{"formula": "substitutional N on an O site near the amorphous Al2O3/amorphous In3GaZn2O8 interface", "case": "2.4 Å into the amorphous In3GaZn2O8 from interface 1", "xc": "hybrid DFT (HSE06)", "remark": "one site in one model; shallow levels aren't counted; includes a wider rearrangement of the stack; a more oxidized form may be more stable; its depth differs with its charge", "stable charge state at the a-In3GaZn2O8 VBM [e]": 5, "equilibrium charge state at EF = EC in a-In3GaZn2O8 [e]": -1}
{"formula": "N on O's site with added H near the interface of amorphous HfO2 on amorphous In3GaZn2O8", "case": "0.5 Å into the amorphous In3GaZn2O8 from interface 1", "xc": "DFT (r2SCAN)", "remark": "one site in one model; shallow levels aren't counted; the passivant doesn't stay bonded at the defect; includes a wider rearrangement of the stack; a more oxidized form may be more stable", "stable charge state at the a-In3GaZn2O8 VBM [e]": 6, "equilibrium charge state at EF = EC in a-In3GaZn2O8 [e]": 0.00}